DFT results

- Sn₃Ge₃N₈ [No. 146]: PBEsol calculated widest gap in the density of states around E_F 0.673 eV, calculated gap between the highest occupied and lowest unoccupied levels 0.673 eV
- Ga₃PAsSb [No. 8], (010) face, 6.1 Å thick layer: PBEsol (remark: doubtful: the gap is so narrow that the bands may be crossed or inverted) calculated minimum direct band gap 0.598 eV
- CrHf₂N₃ [No. 164]: MACE-MPA-0 (machine-learned potential) average volume per atom 10.5 Å³/atom
- Al₃GaIn₂P₃As₃ [No. 8], (010) face, 18.2 Å thick layer: WC conduction band minimum below the vacuum level 4.01 eV
- orthorhombic Sr₂Ge, (110) face, 6.6 Å thick layer: PBE mean nearest-neighbour distance 3.072 Å, slab thickness between the outermost nuclei 5.150 Å, separation of the closest pair of atoms 2.780 Å
- TaTiGe₂ [No. 38]: PET-OMat-S (machine-learned potential) (remark: doubtful) bulk elastic modulus 139 GPa
- VGaC₂ [No. 1]: r²SCAN calculated widest gap in the density of states around E_F 0.349 eV, calculated gap between the highest occupied and lowest unoccupied levels 0.349 eV
- SnHfS₂Se₂ [No. 6]: PBE+D3(BJ) mean interlayer distance 5.984 Å